Simulation summary

| Formula | Space group | System | Theory | Result |
|---|---|---|---|---|
| Bi2FeF8(010) | #12 | t_film = 7.3 Å | HSE06 | CBM depth below vacuum 2.93 eV |
| Y4Co2NiGa | Pmm2 | - | PBEsol | mean nearest-neighbour (NN) distance of nickel for a coordination number of 2 2.406 Å |
| β′-Mg9Si5 | - | Sn_Mg center (4-fold site), 1 out of 18 | PBEsol | ΔE_sub 0.99 eV |
| TiTa4C5 | #71 | - | PBEsol | volume per atom 10.8 A^3/atom |